Calculated properties

HSE06 run on 4H-SiC (space group P63mc), oxygen incorporated on the carbon sublattice next to aluminum incorporated on the silicon sublattice (O(C)–Al(Si)), most favourable atomic arrangement for each defect charge (remark: not checked against measurements) finished: E_f(strained) − E_f(unstrained) for q = -1 at EF = E_VBM, hydrostatic ΔV/V0 = -1.5% = 122 meV, E_f(strained) − E_f(unstrained) for q = -1 at EF = E_VBM, hydrostatic ΔV/V0 = +1.5% = -124 meV, change in defect formation energy at -2% biaxial strain in the (001) plane for charge state -1, with the Fermi level at the VBM = 126 meV, change in defect formation energy at +2% biaxial strain in the (001) plane for charge state -1, with the Fermi level at the VBM = -461 meV, change in defect formation energy at -1% strain under uniaxial stress along [100] for charge state -1, most favorable orientation, Fermi level at the VBM = -74 meV, change in defect formation energy at +1% strain under uniaxial stress along [100] for charge state -1, most favorable orientation, Fermi level at the VBM = -195 meV
PBEsol ΔSCF on r2SCAN+rVV10 geometries run on OH-terminated α-cristobalite SiO2(101) bearing 4.9 single Si–OH groups per square nanometer, N atom (in C6H18MoN3; bonded to 2 C and Mo; accepting an H bond from O; one of 3 alike) of the adsorbed product of the step O-H* + Mo(NMe2)4 → O-Mo(NMe2)3* + HNMe2, areal coverage of 0.61 per square nanometer (remark: not checked against measurements; the product may have lower forms) finished: core-level N 1s binding-energy shift relative to N bonded to 2 C and Mo in gaseous Mo(NMe2)4 = 0.72 eV
LDA run on antipolar Pbca Hf0.5Zr0.5O2 with a cation-site Si fraction of 6.25% and an uncompensated O-site vacancy fraction of 1.56%, zero external stress, random alloy modelled by one Hf15Zr15Si2O63 SQS (remark: not checked against measurements) finished: energy relative to the polar orthorhombic Pca2_1 phase = 14.7 meV per formula unit
DD-RSH-CAM run on MgZnSe2 (space group P-4m2), Cu on Zn's site, an ordered alloy (remark: this charge state isn't settled) finished: shortest Cu–Se separation, defect charge +1 = 2.40 angstrom, displacement of Cu from the lattice site in charge state +1 = 0.10 angstrom, shortest Cu–Se separation, defect charge 0 = 2.44 angstrom, displacement of Cu from the lattice site in charge state 0 = 0.01 angstrom, shortest Cu–Se separation, defect charge -1 = 2.47 angstrom, displacement of Cu from the lattice site in charge state -1 = 0.01 angstrom
PBEsol ΔSCF on r2SCAN+rVV10 geometries run on (0001)-oriented wurtzite-phase ZnO, surface-hydroxylated to 5.6 bridging OH groups/nm², Si atom (in SiH2; bonded to 2 H, and to 2 O of the surface) of reacted SiH2I2 (split into SiH2 (on O) and 2 × I (on Zn)), areal coverage of 0.92 per square nanometer (remark: not checked against measurements; the slab has an unscreened polarization field; other products may be lower) finished: ΔBE(Si 2p3/2) vs. Si bonded to 2 H and 2 I in SiH2I2(g) = -3.37 eV
r2SCAN+rVV10 run on InP (110) surface, no adsorbates, etch step SF6(g) → 2 F (each on 1 In) + SF4 (near the surface, with no covalent bond to it) (SF6 breaking its S-F bond), 1.47 nm² slab cell finished: r(F-S) at the TS, bond broken = 2.07 angstrom, lower bound on ν‡, the imaginary frequency at the saddle point = 271 cm^-1
HSE06-D3(BJ)//r2SCAN+rVV10 run on Si(100)-(2×1), with one H on each dimer atom, etch step (*Si)2(*SiH)SiH + F2(g) → (*Si)(*SiH)SiHF + *SiF (F2 breaking the Si-Si back bond; doped with As; As in place of a subsurface Si, two bonds from the site), 1.18 nm² cell (remark: for very heavy doping, and the dopant's effect is uncertain by about 0.1 eV; its electronic state is in doubt; its k-points omit Γ, so the gap may be too wide) finished: computed HOMO–LUMO gap of the thin slab after the step (including surface states, any gaseous product removed) = 0.19 eV, slab HOMO energy vs. vacuum after reaction, with any gas-phase product removed = -3.74 eV, E_LUMO of the reacted slab (E_vac = 0, any gas product removed) = -3.54 eV
ωB97M-V/SMD//B3LYP-D4 run on second intermediate of Si–Si bond scission in Si(SiH3)(OH)2–SiH3 (Si cluster model) by aqueous F⁻, 2 further explicit waters, etchant at 1 mol/L, associative path; at this point: with the bond broken and a new group on the center finished: intrinsic atomic orbital partial charge on the central silicon atom = 1.57 e, IAO charge on the leaving Si = -0.24 e, Wiberg bond order (WBO) of the new silicon–fluorine bond = 0.58
r2SCAN+rVV10 run on bare CuO(111), ligand transfer O* + Hacac → O-H* + acac*, which hands acac to a top Cu atom (originally bonded to 3 O), 1.39 nm² cell (remark: not checked against measurements; no saddle was found; r2SCAN+rVV10 distorts this crystal's cell; the barrier from the intact adsorbed state is unknown) finished: Ea from the initial state of the path = 0.00 eV
HSE06 on r2SCAN geometries run on non-crystalline In–Ga–Zn oxide with [In]:[Ga]:[Zn] = 1:3:6, O atom (bonded to 1 Ga and 3 Zn; 3.16 Å from the defect) at an O vacancy (charge +2; the missing O was bonded to 2 Ga and 1 Zn; nearest metals Ga at 2.0 Å, Zn at 2.5 Å, Zn at 3.1 Å, Ga at 3.2 Å and Zn at 3.4 Å) (remark: such values missed their lab check; a learned potential made the glass; includes a lasting rearrangement of the glass) finished: nuclear quadrupole coupling constant C_Q of ¹⁷O = 3.70 MHz
B3LYP-D4/C-PCM with no outer waters run on aqueous [Ce(C3H6NO2)(H2O)7]²⁺, capped square antiprismatic, doublet, ligand bound by 1 amine N and 1 carboxyl O; ligand, in any protonation state: L-alaninate finished: r(O–H) for the most positive H = 0.970 angstrom, ZPE correction = 688.9 kJ mol⁻¹, coordination number of Ce = 9
r2SCAN run on amorphous In-Ga-Zn oxide (In:Ga:Zn = 3:1:1), O atom (bonded to 2 In and 1 Ga; 3.82 Å from the defect) at interstitial H (charge -1; as H on metal; nearest metals Zn at 1.6 Å, In at 1.9 Å, In at 3.0 Å, In at 3.4 Å and In at 3.5 Å) (remark: not checked against measurements; a learned potential made the glass; usually not the lowest form at this charge; without the cell's charged background, about 0.2 eV higher per unit of positive charge; with the core hole its sign may differ) finished: initial-state O 1s core-level binding energy shift relative to the O average in the defect-free film = -0.25 eV, initial-state contribution to the O 1s binding energy shift, referenced to the same atom with no defect present = -0.23 eV
ωB97M-V/SMD//B3LYP-D4 run on first transition state in the aqueous cleavage of the Si-Si bond of SiH(OH)-SiH2 in the ring SiH(OH)(SiH2)4 (a cluster model of amorphous silicon) by OH⁻, 3 further explicit waters, etchant at 1 mol/L, associative path; at this point: Si-O forms and H transfer finished: Si-Si Wiberg bond order (bond to the leaving group) = 0.95, intrinsic atomic orbital partial charge on the central silicon atom = 0.72 e, IAO charge on the leaving Si = 0.18 e, Si-O Wiberg bond order (forming bond) = 0.09
ωB97X-D3(BJ) run on the gas-phase abstraction Ir(acac)3 + CH3 → Ir(CH3C(O)CHC(CH2)O)(acac)2 + CH4, acac: acetylacetonate finished: partial atomic charge (Hirshfeld) on Ir in product 1 = 0.37 e, length of the new carbon–hydrogen bond in the second reaction product = 1.10 angstrom, Mayer bond index for the C-H bond formed in the second product = 1.00, net charge on C in the second product from Hirshfeld population analysis = -0.17 e
r2SCAN ΔSCF on r2SCAN+rVV10 geometries run on hydroxylated monoclinic HfO2(001) surface (7.6 bridging OH/nm²), F atom (bonded to Hf of the surface; accepting an H bond from O) of reacted XeF2 (split into Xe (with no bond to the surface) and 2 × F (on Hf)), areal coverage of 0.95 per square nanometer (remark: its lab check passed, but had no case like this; other products may be lower) finished: EB(F 1s) (adsorbate-free surface E_vac = 0, calibrated to one experimental line) = 688.44 eV
B2GP-PLYP-D3(BJ)//ωB97X-D3(BJ) run on gas-phase dissociation RhCp(vtms)(CO) → RhCp(CO) + SiMe3(vinyl), vtms: vinyltrimethylsilane (remark: not checked against measurements; a ground state's spin is unsure) finished: energy required to break the bond at T = 0 K = 2.32 eV
r2SCAN+rVV10//rev-vdW-DF2 run on elementary step HCl* → Cl* + H* on the Si-terminated NbSi2(10-12) surface bearing 9.1 pre-adsorbed Cl per nm², slab cell with a surface area of 1.53 nm² (remark: the same calculation in rev-vdW-DF2 missed its lab check on clean surfaces' barriers; the surface itself rearranges; the layer rearranges into a lower form than its reference; the layer has a lower arrangement that the search missed; counts from the reactant's rearranged layer; the search may have missed a lower arrangement of the layer; may include a further rebuilding of the surface) finished: forward barrier Ea,fwd, referenced to the adsorbed reactant = 0.91 eV
HSE06 run on Si adsorbed on a freestanding phosphorene monolayer (remark: such sites, shapes and spins missed their lab check) finished: overall spin moment when the charge is +1 = 1 μB, distance from Si to the nearest P atom, charge state q = +1 = 2.34 angstrom, height of the Si atom above the outermost atomic plane (q = +1) = 1.51 angstrom, atomic charge of Si by Bader partitioning, total charge +1 = 0.80 e, overall spin moment when the charge is 0 = 0.0 μB, distance from Si to the nearest P atom, charge state q = 0 = 2.31 angstrom
r2SCAN-D4//ωB97X-D3(BJ) run on the gas-phase dissociation GaMe2(iPr-amd) → GaMe2 + iPr-amd, iPr-amd: N,N'-diisopropylacetamidinato (remark: not checked against measurements) finished: energy required to break the bond at T = 0 K = 4.08 eV
r2SCAN+rVV10 run on amorphous Si3N4 substrate covered with NH2 at 4.3 per nm² and NH at 4.3 per nm², etch step (*N)Si(OH)3 + H2O(g) → *NH + Si(OH)4(g) (H2O breaking the last Si-N back bond, with a neighbouring group of the surface as the proton's relay; once the site has reacted with 2 H2O), Si site with initial Si-O bond lengths of 1.62, 1.64 and 1.64 Å and Si-N of 1.75 Å, cleavage of the 1.75 Å bond, 1.16 nm² surface cell (remark: one patch of a glass that a learned potential made; one site of one small amorphous model; the surface is metastable, as it has a lower form) finished: ZPE correction to Ea (adsorbed state → TS) = -0.13 eV, ZPE(TS) − ZPE(separated reactants) = -0.03 eV, ZPE correction to the reactant adsorption energy = 0.09 eV
r2SCAN run on wurtzite AlN (space group P63mc), Hf on Al's site next to a vacancy of N, net spin 1 μB at charge +1 and 2 μB at charge 0 finished: ΔQ in the one-dimensional configuration coordinate diagram (+1/0) = 1.49 amu^½ Å, maximum displacement of any atom between the q = +1 and q = 0 geometries = 0.10 angstrom
HSE06 on r2SCAN geometries run on a-In-Ga-O (cation ratio In:Ga = 1:5), O atom (neighbours Ga at 1.86 Å (which has 4 O), Ga at 1.90 Å (4 O), Ga at 1.92 Å (4 O); 3.82 Å from the defect) at an O vacancy (charge +2; the missing O was bonded to 1 In and 2 Ga; nearest metals In at 1.9 Å, Ga at 2.0 Å, Ga at 2.6 Å, Ga at 2.7 Å and In at 3.3 Å) (remark: such values missed their lab check; a learned potential made the glass; includes a lasting rearrangement of the glass) finished: nuclear quadrupole coupling constant C_Q of ¹⁷O = 5.19 MHz, EFG asymmetry parameter η = 0.49
a collision-limit estimate on CCSD(T)//PBE0-D3(BJ) run on gas-phase reaction Cu(NEtMe) → Cu + NEtMe (remark: not checked against measurements; the program warned about an electronic state) finished: log10 of an upper bound on the high-pressure rate constant in s⁻¹ at 200 °C = -6.9, log10 of an upper bound on the high-pressure rate constant in s⁻¹ at 300 °C = -2.9, log10 of an upper bound on the high-pressure rate constant in s⁻¹ at 400 °C = 0.0
r2SCAN run on Ni2Si (space group Pnma), Co migration by the vacancy mechanism, on Ni's site, paired with a vacancy of Ni, axes b < a < c finished: Bader charge on Co in the most stable configuration = -0.41 e, Co magnetic moment in the lowest-energy configuration = 0 μB, relaxation volume Ω_rel of the lowest-energy state = -5.1 Å3, shortest Co–Si interatomic distance in the most stable configuration = 2.27 angstrom, shortest Co–Ni interatomic distance in the most stable configuration = 2.53 angstrom